First-principles data

Calculations on single Au atom on Se-deficient freestanding monolayer 1T-PtSe$_{2}$, one Se atom removed from the top surface with RPBE on r2SCAN+rVV10 geometries (remark: not checked against measurements; from below, a trap on the path costs more to leave) yield a penetration barrier from above, relative to the landing site of 2.38 eV and a bottom-to-top penetration barrier (E$_{b}$) from the as-landed adsorbed state of 1.04 eV.